Task: estimate the r2SCAN+rVV10 result for the reaction Ru(tmm)(CO)3 → C7H5O3Ru* + H* (by C-H scission; Ru(tmm)(CO)3 = tricarbonyl(trimethylenemethane)ruthenium) at a full inhibitor layer of hexanethiol (bound by HexSH → C6H13S* + ½ H2; 5.7 per nm²), less one molecule per cell, on bare Ru(0001) surface (lateral cell area: 1.57 nm²) (remark: not checked against measurements).
Answer: ΔETS (vs. separated reactants) 0.73 eV, ΔE‡ (from the adsorbed state) 1.31 eV, change in transition-state energy due to the inhibitor (inhibited − uninhibited, most favorable site on each) 4.36 eV and reaction energy to the adsorbed products, relative to the separated reactants 0.16 eV

Q: What does r2SCAN+rVV10 give for the reaction O-H* + MoO2Cl2 → O-MoO2Cl* + HCl at a full inhibitor layer of benzotriazole (bound by benzotriazole + OH* → C6H4N3* + H2O; 3.6 per nm²), less one molecule per cell, on a-Al2O3 with a surface OH coverage of 7.2 per nm² (lateral cell area: 1.11 nm²) (remark: not checked against measurements; one patch of a glass that a learned potential made; the slab has a lower form)?
A: The ΔETS (vs. separated reactants) is -0.39 eV, the ΔE‡ (from the adsorbed state) is 0.93 eV, the reaction energy to the adsorbed products, relative to the separated reactants is -0.59 eV and the overall reaction energy, separated reactants to separated products is -0.32 eV.

Task: estimate the HSE06-D3(BJ)//r2SCAN+rVV10 result for the reaction O-H* + Ru(acac)2(CO)2 → O-Ru(acac)(CO)2* + Hacac (Ru(acac)2(CO)2 = bis(acetylacetonato)dicarbonylruthenium) at a full inhibitor layer of bis(dimethylamino)dimethylsilane (bound by SiMe2(NMe2)2 + H* → SiC4H12N* + C2H7N; 2.1 per nm²) on amorphous SiO2 with 4.1 OH per nm² (1.45 nm² cell) (remark: not checked against measurements; a structure isn't fully relaxed; one patch of a glass that a learned potential made; the slab has a lower form; the top may be a constrained point on the way into the layer).
Answer: ΔETS (vs. separated reactants) 1.76 eV and change in transition-state energy due to the inhibitor (inhibited − uninhibited, most favorable site on each) 2.16 eV

Q: What does optB88-vdW//r2SCAN+rVV10 give for the reaction Mo(PhEt)2 → C16H19Mo* + H* (by C-H scission; Mo(PhEt)2 = bis(ethylbenzene)molybdenum) at a full inhibitor layer of pyridine (bound by pyridine → C5H4N* + ½ H2; 4.6 per nm²), less one molecule per cell, on bare Mo(110) (1.54 nm² cell) (remark: not checked against measurements; a spectator ligand has slipped on or left its metal; a structure isn't fully relaxed)?
A: The ΔETS (vs. separated reactants) is 0.98 eV, the change in transition-state energy due to the inhibitor (inhibited − uninhibited, most favorable site on each) is 3.85 eV and the reaction energy to the adsorbed products, relative to the separated reactants is -0.26 eV.